First-principles data

1. Al3GaIn2As6 in P31m: r2SCAN meta-GGA a-axis lattice constant 7.107 Å, lattice parameter c 6.744 Å
2. beta-Si3N4: HSE06 hybrid DFT a-axis lattice constant 7.594 Å, lattice parameter c 2.901 Å, density ρ 3.216 g/cm³, mean distance to the closest neighbouring atom 1.729 Å, mean bond length at the Si site for 4-fold coordination 1.731 Å [observed: a = 7.608, c = 2.91 Å (β), density = 3200 kg/m³, or 3.2 g/cm³ (β)]